Computed values

formula; space group; case; method; remark; result
Mn7Pt24Bi; Pm-3m; -; r2SCAN meta-GGA; -; calculated E_gap 0.00 eV
MnAl2B; Cmcm; (010) surface; r2SCAN meta-GGA; -; E_vac − E_F 4.58 eV
mercury molybdenum telluride (HgMo₂Te₄); P3̄m1, no. 164; H interstitial defect; r2SCAN+rVV10, against HSE06's band edges; -; "donor CTL below the CB minimum 0.26 eV; acceptor level above the VBM 1.05 eV; ionization energy of the deepest defect level, measured from the nearer band edge 0.26 eV; formation energy of interstitial H⁺ with the Fermi level at the valence band maximum 0.61 eV"
Ba₄GeTe₂; I4̄2d, no. 122; (2 1 3) face; r2SCAN+rVV10; may be polar; surface energy σ 0.66 J/m²
Na₈GdGa₆Ge₅O₂₄(CH₄)(BH₄); P2, no. 3; -; r2SCAN meta-GGA; the magnetic order is undecided; magnetic moment 0.13 Bohr magnetons per atom
Ba-Pd compound BaPd; Cmcm, no. 63; H interstitial defect; r2SCAN meta-GGA; -; change in total magnetization of the cell upon insertion of one H atom 0.00 μB
CmZrO₄; Fd3̄m, no. 227; -; r2SCAN meta-GGA; -; mean atomic volume 12.0 Å³ per atom
Ga₅AlSb₅As; P3m1, no. 156; -; r2SCAN+rVV10; -; "mass per unit volume 5.34 g/cm3; energy relative to competing phases 37 meV/atom; cohesive energy 3.22 eV per atom"